compound & symmetry & theory & remark & mixing energy relative to Hf$_2$Zr$_2$S$_5$Te$_3$ and Hf$_2$Zr$_2$Se$_5$Te$_3$ in the Pm structure [meV/atom] \\
\hline
Hf$_2$Zr$_2$SeS$_4$Te$_3$ & #6 & optPBE-vdW & doubtful: the cell and its end members may not have kept one structure & -0.038 \\